Formula & Symmetry & Method & Remark & Result \\
\hline
Ca$_2$YRh$_9$ & R$\bar{3}$m & r2SCAN & - & elastic constant (C11) 250 GPa; elastic constant (C12) 123 GPa; elastic constant (C13) 97.3 GPa; elastic constant (C33) 279 GPa; elastic constant (C44) 42.1 GPa; elastic constant (C14) 16.3 GPa \\
SrLaMnTiO$_6$ & P1 & r2SCAN+U & - & elastic constant (C44) 78.0 GPa; elastic constant (C55) 78.7 GPa; elastic constant (C66) 87.5 GPa; elastic constant (C14) -15.5 GPa; elastic constant (C15) -8.3 GPa; elastic constant (C16) 9.6 GPa \\
C$_4$H$_4$CdCl$_2$N$_6$ & C2/c & r2SCAN+rVV10 & - & elastic constant (C44) 10.7 GPa; elastic constant (C55) 9.0 GPa; elastic constant (C66) 9.9 GPa; elastic constant (C15) 7.1 GPa; elastic constant (C25) 2.5 GPa; elastic constant (C35) 1.1 GPa \\
CoRh2Ir2 & Immm & r2SCAN & - & elastic constant (C11) 566 GPa; elastic constant (C12) 199 GPa; elastic constant (C13) 137 GPa; elastic constant (C22) 443 GPa; elastic constant (C23) 222 GPa; elastic constant (C33) 534 GPa \\
Ba$_3$Sc$_2$(PO$_4$)$_4$ & P2$_1$/c & r2SCAN & - & elastic constant (C46) -0.1 GPa \\
TaAl$_4$ & I4/m & r2SCAN & elastically unstable & elastic constant (C11) 97.2 GPa; elastic constant (C12) 181 GPa; elastic constant (C13) 87.2 GPa; elastic constant (C33) 183 GPa; elastic constant (C44) 67.1 GPa; elastic constant (C66) 94.7 GPa \\
Ba$_2$MgPd$_4$Ga$_3$ & P$\bar{4}$m2 & r2SCAN & - & elastic constant (C11) 103 GPa; elastic constant (C12) 46.9 GPa; elastic constant (C13) 60.3 GPa; elastic constant (C33) 88.2 GPa; elastic constant (C44) 26.2 GPa; elastic constant (C66) 11.2 GPa \\
Pt$_3$Zn$_8$ & C2/m & r2SCAN & - & elastic constant (C46) -12.5 GPa \\